Calculated properties

When CoPtO₂ delafossite (+3% uniaxial strain along [0001]) is calculated with DFT (LDA), the density of states within about 0.2 eV of the Fermi energy is 0.234 states/eV per atom, the avg. Fermi velocity v_F is 5.120 10⁵ m/s, the E_strained − E_unstrained is 15.85 meV per atom and the stress along the uniaxial loading direction (positive for tension) is 16.30 GPa.

When Pb₄HgSSe₄ in R3m is calculated with hybrid DFT (HSE06), the heat of formation is -0.38 eV atom⁻¹.

When Ag₂Rh₄HfSi in P4/mmm is calculated with DFT (r2SCAN) (remark: doubtful), the elastic constant C33 is 239.1 GPa.

When AuPt₂Sr₆ in P-31m (-2.4% biaxial strain in the (0001) plane) is calculated with MS-PBEl (remark: doubtful: the k-mesh, or the interpolation on it, may be too coarse), the density of states within about 0.2 eV of the Fermi energy is 0.513 states/eV per atom.

We ran DFT (r2SCAN) on SnS₂ (tin disulfide) in Fd-3m and found that its directionally averaged hole effective mass (harmonic mean) is 0.876 mₑ.

We ran DFT (r2SCAN) on Hg₃MgSe₃Te in P3m1 (+3% biaxial strain in the (11-20) plane) and found that its strain perpendicular to the (11-20) plane is -2.992 %.

We ran PET-OMat-S (machine-learned potential) on Ga₅FeLa in P4/mmm (remark: not the ground state) and found that its mean atomic volume is 19.1 A^3/atom.

When AlGa₅N₃As₃ in P3m1 is calculated with MS2, the density of states within about 0.4 eV of the Fermi energy is 0.102 states/eV per atom.

When Hf₄BC₃ in Pm-3m (+2.4% uniaxial strain along [111]) is calculated with BLYP, the density of states within about 0.2 eV of the Fermi energy is 0.279 states/eV per atom, the E_strained − E_unstrained is 8.044 meV per atom and the stress along the uniaxial loading direction (positive for tension) is 8.093 GPa.

We ran DFT (r2SCAN) on CoHf₅ in Cmmm and found that its density of states within about 0.2 eV of the Fermi energy is 0.981 states/eV per atom.

When Ti3Mo5 in P4/mmm is calculated with mBEEF, the density of states within about 0.2 eV of the Fermi energy is 1.052 states/eV per atom.

We ran RPA@r2SCAN on NbB₃ in R-3m and found that its heat of formation is -0.49 eV atom⁻¹.

We ran DFT (PBEsol) on AgPd₄La in F-43m and found that its B_0 is 138 GPa.

We ran DFT (PBEsol) on Au₂Cu₂AgPd₃ in R3m (on the lattice of Ni3AgCu2Au2) and found that its average nearest-neighbor distance is 2.515 angstrom and its first-shell ⟨d⟩ at the Pd site is 2.713 angstrom.

We ran hybrid DFT (HSE06) on Rh₄SmLaSi₄ in Cmmm and found that its calculated bandgap energy is 0.00 eV.

We ran DFT (PBEsol) on CrCaH₆ in R-3 and found that its net magnetization is 0.30 μB per atom.